Q: What does r2SCAN+rVV10 give for Ti-substituted ZnO in the rocksalt structure (cation-site occupancy: 4.17% Ti, 4.17% compensating vacancies) (zero pressure, one Zn$_{44}$Ti$_2$O$_{48}$ SQS) (remark: not checked against measurements)?
A: The lattice constant a is 4.247 Å.